Task: estimate the DFT (r2SCAN) result for Ba2PdPt3In4 intermetallic [P-4m2].
Answer: orbital-resolved DOS at E_F for Ba 5d (eV⁻¹ per Ba atom) 0.53, orbital-resolved DOS at E_F for Pd 4d (eV⁻¹ per Pd atom) 0.22, orbital-resolved DOS at E_F for Pt 5d (eV⁻¹ per Pt atom) 0.29, orbital-resolved DOS at E_F for In 5s (eV⁻¹ per In atom) 0.089 and orbital-resolved DOS at E_F for In 5p (eV⁻¹ per In atom) 0.64

Q: What does DFT (r2SCAN) give for the nickel aluminum arsenide Ni7AlAs2 [I4/mmm]?
A: The orbital-resolved DOS at E_F for Ni 3d (eV⁻¹ per Ni atom) is 0.33, the orbital-resolved DOS at E_F for Al 3p (eV⁻¹ per Al atom) is 0.14, the orbital-resolved DOS at E_F for As 4s (eV⁻¹ per As atom) is 0.023 and the orbital-resolved DOS at E_F for As 4p (eV⁻¹ per As atom) is 0.27.

Task: estimate the DFT (r2SCAN) result for Nd2Fe15Al2 intermetallic [R-3m].
Answer: orbital-resolved DOS at E_F for Nd 5d (eV⁻¹ per Nd atom) 0.57, orbital-resolved DOS at E_F for Fe 3d (eV⁻¹ per Fe atom) 0.71 and orbital-resolved DOS at E_F for Al 3p (eV⁻¹ per Al atom) 0.28

Task: estimate the DFT (r2SCAN) result for Sr3Pd intermetallic [Pnma].
Answer: orbital-resolved DOS at E_F for Sr 4d (eV⁻¹ per Sr atom) 0.54 and orbital-resolved DOS at E_F for Pd 4d (eV⁻¹ per Pd atom) 0.064

Q: What does DFT (r2SCAN) give for the niobium nickel silicide Nb4NiSi [P4/mcc]?
A: The orbital-resolved DOS at E_F for Nb 4d (eV⁻¹ per Nb atom) is 0.99, the orbital-resolved DOS at E_F for Ni 3d (eV⁻¹ per Ni atom) is 0.53 and the orbital-resolved DOS at E_F for Si 3p (eV⁻¹ per Si atom) is 0.065.

Task: estimate the DFT (r2SCAN) result for the scandium magnesium silicide Sc2MgSi2 [P4/mbm].
Answer: orbital-resolved DOS at E_F for Sc 3d (eV⁻¹ per Sc atom) 0.52 and orbital-resolved DOS at E_F for Si 3p (eV⁻¹ per Si atom) 0.16

Q: What does DFT (r2SCAN) give for the barium gold zinc nitride Ba6AuZn2N [P21/c]?
A: The orbital-resolved DOS at E_F for Ba 5d (eV⁻¹ per Ba atom) is 0.62, the orbital-resolved DOS at E_F for Au 5d (eV⁻¹ per Au atom) is 0.020, the orbital-resolved DOS at E_F for Zn 3d (eV⁻¹ per Zn atom) is 0.002 and the orbital-resolved DOS at E_F for N 2p (eV⁻¹ per N atom) is 0.12.

Q: What does DFT (r2SCAN) give for the yttrium molybdenum aluminum carbide Y4Mo2Al3C3 [C2/c]?
A: The orbital-resolved DOS at E_F for Y 4d (eV⁻¹ per Y atom) is 0.50, the orbital-resolved DOS at E_F for Mo 4d (eV⁻¹ per Mo atom) is 0.89, the orbital-resolved DOS at E_F for Al 3p (eV⁻¹ per Al atom) is 0.27 and the orbital-resolved DOS at E_F for C 2p (eV⁻¹ per C atom) is 0.18.

Task: estimate the DFT (r2SCAN) result for Sr2Ag6Zn intermetallic [P-3m1].
Answer: orbital-resolved DOS at E_F for Sr 4d (eV⁻¹ per Sr atom) 0.50, orbital-resolved DOS at E_F for Ag 4d (eV⁻¹ per Ag atom) 0.034 and orbital-resolved DOS at E_F for Zn 3d (eV⁻¹ per Zn atom) 0.004

Q: What does DFT (r2SCAN) give for BaPd6Al12 intermetallic [R-3m]?
A: The orbital-resolved DOS at E_F for Ba 5d (eV⁻¹ per Ba atom) is 0.33, the orbital-resolved DOS at E_F for Pd 4d (eV⁻¹ per Pd atom) is 0.12 and the orbital-resolved DOS at E_F for Al 3p (eV⁻¹ per Al atom) is 0.22.

Task: estimate the DFT (r2SCAN) result for SmGa intermetallic [Cmcm].
Answer: orbital-resolved DOS at E_F for Sm 5d (eV⁻¹ per Sm atom) 0.90, orbital-resolved DOS at E_F for Ga 4s (eV⁻¹ per Ga atom) 0.009 and orbital-resolved DOS at E_F for Ga 4p (eV⁻¹ per Ga atom) 0.38

Task: estimate the r²SCAN+rVV10 result for Ca4YSe5 [I4/mmm].
Answer: orbital-resolved DOS at E_F for Ca 3d (eV⁻¹ per Ca atom) 0.13, orbital-resolved DOS at E_F for Y 4d (eV⁻¹ per Y atom) 0.89 and orbital-resolved DOS at E_F for Se 4p (eV⁻¹ per Se atom) 0.026